First-principles data

* NbVAl (space group Pnma): DFT (r2SCAN) ħω_p 2.29 eV, rms band velocity at the Fermi level 1.94 ×10⁵ m/s, ρλ 19.4 ×10⁻¹⁶ Ω m², smallest principal plasma frequency 2.10 eV, Drude plasma energy (maximum over directions) 2.61 eV, resistivity × MFP along the best axis 15.2 ×10⁻¹⁶ Ω m²
* La3Pd4P4 (space group Immm): DFT (r2SCAN) ħω_p 2.44 eV, rms band velocity at the Fermi level 3.70 ×10⁵ m/s, ρλ 31.8 ×10⁻¹⁶ Ω m², smallest principal plasma frequency 1.11 eV, Drude plasma energy (maximum over directions) 2.90 eV, resistivity × MFP along the best axis 21.8 ×10⁻¹⁶ Ω m²
* Mg2RhHg2 (space group I4/mmm): DFT (r2SCAN) ħω_p 6.25 eV, rms band velocity at the Fermi level 9.41 ×10⁵ m/s, ρλ 12.6 ×10⁻¹⁶ Ω m², smallest principal plasma frequency 5.72 eV, Drude plasma energy (maximum over directions) 7.19 eV, resistivity × MFP along the best axis 10.0 ×10⁻¹⁶ Ω m²
* CaTiIr2Al (space group I-4m2): DFT (r2SCAN) ħω_p 3.41 eV, rms band velocity at the Fermi level 3.94 ×10⁵ m/s, ρλ 17.9 ×10⁻¹⁶ Ω m², smallest principal plasma frequency 3.35 eV, Drude plasma energy (maximum over directions) 3.53 eV, resistivity × MFP along the best axis 15.6 ×10⁻¹⁶ Ω m²
* PaPu4O10 (space group I4/m): r²SCAN+U ħω_p 0.65 eV, rms band velocity at the Fermi level 0.66 ×10⁵ m/s, ρλ 85.8 ×10⁻¹⁶ Ω m², smallest principal plasma frequency 0.61 eV, Drude plasma energy (maximum over directions) 0.71 eV, resistivity × MFP along the best axis 73.4 ×10⁻¹⁶ Ω m²
* Ni2PtCu (space group I4/mmm): DFT (r2SCAN) ħω_p 5.36 eV, rms band velocity at the Fermi level 4.02 ×10⁵ m/s, ρλ 9.20 ×10⁻¹⁶ Ω m², smallest principal plasma frequency 5.09 eV, Drude plasma energy (maximum over directions) 5.49 eV, resistivity × MFP along the best axis 8.67 ×10⁻¹⁶ Ω m²
* TbNiGa4 (space group Cmcm): DFT (r2SCAN) ħω_p 4.77 eV, rms band velocity at the Fermi level 6.98 ×10⁵ m/s, ρλ 16.3 ×10⁻¹⁶ Ω m², smallest principal plasma frequency 3.58 eV, Drude plasma energy (maximum over directions) 5.45 eV, resistivity × MFP along the best axis 13.2 ×10⁻¹⁶ Ω m²
* Y2ScPd3 (space group P-3m1): DFT (r2SCAN) ħω_p 5.52 eV, rms band velocity at the Fermi level 6.34 ×10⁵ m/s, ρλ 10.6 ×10⁻¹⁶ Ω m², smallest principal plasma frequency 5.28 eV, Drude plasma energy (maximum over directions) 5.64 eV, resistivity × MFP along the best axis 10.1 ×10⁻¹⁶ Ω m²